First-principles data

TaLa2NaS4O2 in P1, #1 | GGA-PBEsol | low-frequency dielectric constant 27.3
Al2MgSe4 in P-42m, #111 | rev-vdW-DF2 | average electron effective mass 0.21 m_0
Al3PSb2 in Pmm2, #25 | CAM-B3LYP | calculated energy band gap 3.72 eV
TiMoAl2 in Imm2 | MACE-MPA-0 (machine-learned potential) | frequency of the lowest Γ-point optical mode (negative values denote imaginary frequencies) 123.4 cm^-1
ordered Ga0.75Al0.25N in P-43m, #215, biaxially strained by +1.6% in the (001) plane | GGA-PBEsol | strain energy 4.365 meV atom⁻¹ | half-trace of the in-plane stress tensor (compression negative) 3.943 GPa
LuNi4Ge in F-43m | optB88-vdW | N(E) within ~0.2 eV of EF 0.871 states/eV per atom
AuNi in P4/nmm, #129 | HISS (remark: doubtful: the cell isn't fully relaxed) | N(E) within ~0.2 eV of EF 0.305 states/eV per atom | spin polarization near the Fermi level -31.86 % | largest on-site spin moment 1.131 μB
Pt2NbAl in P4/mmm, #123 | DFT-LDA (remark: without LO-TO splitting) | highest Γ-point phonon frequency 335 cm^-1
NbZrGe in I4/mmm, #139 | GGA-PBEsol | N(E) within ~0.4 eV of EF 0.533 states/eV per atom | Γ-point frequency of the computational cell's topmost phonon branch 293.6 cm^-1
Al4Pt4V3Ta in P-43m, #215 | GGA-PBEsol | transverse sound velocity vt of the polycrystalline aggregate 2.641 km s⁻¹ | ΘD (elastic) 342.9 K
Ga2GeS in R-3m, #166, constrained to the Sc2GeS lattice | r²SCAN | calculated energy band gap 0.00 eV
Ba6SiGeO2 in Imm2, at 2 GPa | GGA-PBEsol | volume 28.4 A^3/atom